Calculated properties

Within HISS, interstitial H near the interface of pseudomorphic Si0.5Ge0.5 on Si(001) (4.2 Å into the Si0.5Ge0.5 from interface 1, bonded to 2 Si at charge +1, bonded to 1 Si at charge -1, Fermi level at the VBM of Si0.5Ge0.5, against H2 molecules) (remark: one site in one model; not checked against measurements) is found to have a formation energy (charge +1) of 1.18 eV, a formation energy (charge 0) of 1.86 eV and a formation energy (charge -1) of 2.16 eV.

Within HISS, interstitial O in a-InGaZnO$_4$ at a reduced density of 5.24 g/cm³ (peroxo site (q = 0 geometry), O(1)–In 2.14/2.15 Å, O(2)–Zn 2.04 Å, O(2)–In 2.28 Å, E$_F$ = E$_{CBM}$, vs. ½O$_2$) (remark: a learned potential made the glass; not checked against measurements, and a related check on crystals missed; one site in one model) is found to have a formation energy (charge 0) of 0.96 eV.

Within rev-vdW-DF2, CHCCHCHC adsorbed on tetragonal MoSi$_2$(110) with mixed Mo/Si termination (remark: this method missed its lab check) is found to have a formation energy (against CH4(g) and H2(g)) of 5.02 eV.

Within optB88-vdW//rev-vdW-DF2, atomic hydrogen adsorbed on molybdenum (110) with SiCl preadsorbed at 7.1 per nm² (simulation cell of 1.12 nm² in the surface plane) (remark: the same calculation in rev-vdW-DF2 missed its lab check on clean surfaces) is found to have a formation energy (against H2(g)) of -0.16 eV and a change in adsorption energy from the clean surface (positive if weaker) of 0.51 eV.